compound, symmetry, system, method, remark, stable dopant charge state q (the only one) [e]
rhombohedral dibismuth triselenide, -, Er dopant on a Bi site (Er_{Bi}), DD-RSH-CAM, this method missed its lab check, 0.00
Ge₄SeS₃, "P1̄, no. 2", "Ca dopant on a Ge site (Ca_{Ge}), an ordered alloy, on the 2i site with 3 S neighbours at a mean 2.44 Å", DD-RSH-CAM, -, 0.00
luzonite-type Ga₃AlAs₄, -, "La dopant on a Ga site (La_{Ga}), an ordered alloy", HSE06, -, 0.00
Aurivillius-phase strontium bismuth tantalum oxide, "Cmc2₁, no. 36", Cd dopant on a Sr site (Cd_{Sr}), HSE06, a further charge may be stable, 0.00
rhombohedral Bi2Te3, R-3m, Sb on Bi's site, DD-RSH-CAM, this method missed its lab check, 0.00
Ga3AlP4, P-43m, "Er on Ga's site, an ordered alloy", r²SCAN with HSE06 band edges, -, 0.00
BiSbTe₃, "P2/m, no. 10", "As dopant on a Bi site (As_{Bi}), an ordered alloy", HSE06, this method missed its lab check, 0.00
magnesium aluminium oxide spinel, -, Sc dopant on an Al site (Sc_{Al}), r²SCAN with HSE06 band edges, -, 0.00
orthorhombic germanium(II) selenide, -, O dopant on a Se site (O_{Se}), HSE06, -, 0.00
wurtzite CdS, P63mc, Sr on Cd's site, HSE06, a further charge may be stable, 0.00
GaAlSb₂, "P4̄m2, no. 115", "B dopant on an Al site (B_{Al}), an ordered alloy", DD-RSH-CAM, -, 0.00
InAl₃As₄, "P4̄3m, no. 215", "Y dopant on an In site (Y_{In}), an ordered alloy", HSE06, -, 0.00
Mg₃CdTe₄, "P4̄3m, no. 215", "Mn dopant on a Mg site (Mn_{Mg}), an ordered alloy", DD-RSH-CAM, this method missed its lab check, 0.00
Ga₇AlAs₈, "F4̄3m, no. 216", "Gd dopant on a Ga site (Gd_{Ga}), an ordered alloy, on the 24g site with 4 As neighbours at a mean 2.46 Å", r²SCAN with HSE06 band edges, -, 0.00
InAlP₂, "P4̄m2, no. 115", Ga dopant on an In site (Ga_{In}), r²SCAN with HSE06 band edges, -, 0.00
GaAl3P4, P-43m, "Y on Ga's site, an ordered alloy", r²SCAN with HSE06 band edges, -, 0.00
Bi₃SbTe₆, "R3̄m, no. 166", "Pd in an interstitial position (Pdᵢ), an ordered alloy", HSE06, a lower state may be missing; a further charge may be stable; this method missed its lab check, 0.00